Calculated properties

Pt-Cu compound Pt$_3$Cu$_4$ (C2/m) | GGA-PBEsol | calculated band gap 0.00 eV
W-Mo compound W$_2$Mo$_{13}$ (P$\bar{1}$), (0 0 1) slab, 12.8 Å thick | HSE (remark: doubtful: a label or description may not fit the structure that was computed) | density of states within about 0.2 eV of the Fermi level 0.503 states/eV per atom
ordered CoGa$_{0.2}$Al$_{0.8}$ (1 1 0) surface (P4/mmm), 6.0 Å thick | HSE | calculated band gap 0.00 eV
Na$_3$LiWO$_5$ (sodium lithium tungsten oxide) (P$\bar{1}$), neutral antisite sodium on the lithium sublattice (NaLi), relative to the pure elements, supercell of 40 atoms | r²SCAN | formation energy 0.77 eV
Sc$_6$As$_2$SeS (Pm) | AM05 | density of states within about 0.4 eV of the Fermi level 0.733 states/eV per atom
Au5Cu4Ga2 (C2/m), (100) surface, 12.8 Å film | LDA | density of states within about 0.2 eV of the Fermi level 0.305 states/eV per atom
Pt-Al compound Pt$_8$Al (I4/mmm), (1 0 0) slab, 8.3 Å thick | HSE | density of states within about 0.2 eV of the Fermi level 0.717 states/eV per atom
Cd$_7$HgS$_7$Se (R3m), neutral cadmium vacancy (VCd) (site 7 of 7), relative to the pure elements, supercell of 48 atoms | r²SCAN | formation energy 4.56 eV
TiNbMnRu (F-43m), (110) surface, 6.5 Å film | r²SCAN (remark: doubtful) | magnetic moment 0.43 μB/atom
Ca-Y-Ga compound Ca$_2$YGa$_6$, film, in (10$\bar{1}$0) orientation,, ~13 Å thick ({11-20} of the parent hexagonal lattice), outermost Ca replaced by Sr | GGA-PBEsol | work function 3.66 eV
GeSi$_4$C$_4$Sn (Cm), neutral carbon vacancy (VC) (4-fold site), 30-atom supercell | HSE12 | density of states within about 0.4 eV of the Fermi level 0.089 states/eV per atom
Ta-Mo compound TaMo$_6$ (I4/mmm) | HSE (remark: doubtful: it includes the strain energy of another functional's geometry) | formation energy -0.09 eV/atom
Rb$_3$NbSe$_3$Te (R3m), neutral rubidium interstitial (Rb$_{\mathrm{i}}$), 32-atom supercell | GGA-PBEsol (remark: doubtful: the moment doesn't fit the electron count, so bands are partly filled on this k-mesh) | net spin moment of the cell 0.839 μB | largest spin moment on one atom 0.163 μB
Zn17AgSe18 (R3m) | r²SCAN+D3(BJ)-ATM (remark: doubtful) | largest spin moment on one atom 0.038 μB
Be$_4$SiGe$_3$P$_2$Sb$_2$As$_4$ (P1) | MACE-MPA-0 (machine-learned potential) | volume 20.5 Å³/atom
Sc-Pt-Ga compound ScPt$_3$Ga$_3$ (R$\bar{3}$) | GGA-PBEsol | bulk modulus 159 GPa